La4Se3SCl4 in Pm, +2.4% equibiaxial strain in (001) | r2SCAN | average volume per atom 25.9 Å^3/atom